| compound | symmetry | system | method | remark | result |
|---|---|---|---|---|---|
| YAgP2S6 | P-31c, #163 | - | r2SCAN+rVV10 | - | rms vibrational amplitude of silver along a single axis at T = 298 K 0.291 Å; rms vibrational amplitude of yttrium along a single axis at T = 298 K 0.116 Å; rms vibrational amplitude of phosphorus along a single axis at T = 298 K 0.109 Å; rms vibrational amplitude of sulfur along a single axis at T = 298 K 0.135 Å |
| Ca3SnTe4 | P4/mmm, #123 | - | r2SCAN with spin–orbit coupling | The undoped crystal's own electrons and holes change the coefficient by 10 μV/K or more up to 10¹⁸ per cm³ at 900 K, and the second set's often at heavier doping and lower temperature too. Those values hang on the gap, and on giving electrons and holes the same relaxation time. r2SCAN usually makes a gap too narrow. HSE06 gives these bands a gap of 0.86 eV | ratio of a-axis electrical conductivity to relaxation time at 600 K without doping 0.023 ×10¹⁸ per Ω m s; ratio of a-axis electrical conductivity to relaxation time at 900 K without doping 0.33 ×10¹⁸ per Ω m s; undoped electrical conductivity over relaxation time along the c axis at 600 K 9.3e-05 ×10¹⁸ per Ω m s; undoped electrical conductivity over relaxation time along the c axis at 900 K 0.0011 ×10¹⁸ per Ω m s |
| Na2PtC2 | P-3m1, #164 | mobile holes (h⁺) | HSE06 with spin–orbit coupling | - | Seebeck coefficient α for a doping density of 1e+18/cm³ at room temperature 592 uV/K; Seebeck coefficient α for a doping density of 1e+19/cm³ at room temperature 396 uV/K; Seebeck coefficient α for a doping density of 1e+20/cm³ at room temperature 215 uV/K; Seebeck coefficient α for a doping density of 1e+21/cm³ at room temperature 92 uV/K |
| LaCuTeS | P21/c, #14 | calculated at 600 K | r2SCAN | - | lattice contribution to the thermal conductivity 0.92 W/m·K; isotope-pure lattice thermal conductivity (LTC) 0.92 W/m·K; lattice thermal conductivity including grain-boundary scattering (100 nm grains) 0.78 W/m·K; phonon thermal diffusivity 0.54 mm²/s; constant-volume volumetric heat capacity ρc_v 1.72 MJ/(m³ K); anharmonic phonon linewidth as a percentage of phonon frequency (weighted by heat capacity) 6.1 |